DFT results

We ran DFT (PBEsol) on the band of the wag of AsH2 bonded to Ge (one mode per cell) at the reacting site after the step AsH3(g) → AsH2* + H* (at neighbouring atoms of two dimers in one row (bare Ge and bare Ge)) on clean (2 × 1) Si(001) surface (cell covering 2.4 square nanometres) (remark: not checked against measurements; the product may have lower forms) and found that its infrared intensity per cell for polarization perpendicular to the surface is 3.9 km/mol. We ran DFT (PBEsol) on the band of the umbrella of CH3 bonded to Si (3 modes per cell) at the reacting site after the step N-H* + SiMe3Cl → N-SiMe3* + HCl on β-Si3N4(0001) with 6.0 NH2 and 6.0 NH per nm² (1.5 nm² cell) (remark: not checked against measurements; the product may have lower forms; rough, from few k-points) and found that its total in-plane IR intensity per cell (both components added) is 100 km/mol. When the band of the antisymmetric C-H stretch of CH3 bonded to Si (18 modes per cell) on amorphous SiO₂ surface with 2.1 trimethylsiloxy and 2.1 OH groups per nm² (cell covering 1.5 square nanometres) is calculated with DFT (PBEsol) (remark: not checked against measurements; one small patch, and a learned potential made the glass; rough, from few k-points), the total in-plane IR intensity per cell (both components added) is 80 km/mol. We ran r²SCAN+rVV10 on the band of the bend of CH bonded to two C (mixed with the C-C stretch of CH bonded to two C; the 5th highest in wavenumber of 9 such; one mode per cell) at the reacting site after the step OH* + aniline → NHPh* + H2O on hydroxylated monoclinic HfO2(-111), with 2.3 terminal OH and 2.3 bridging OH per nm² (1.3 nm² cell) (remark: not checked against measurements; the product may have lower forms) and found that its infrared intensity per cell for polarization perpendicular to the surface is 0.0 km/mol.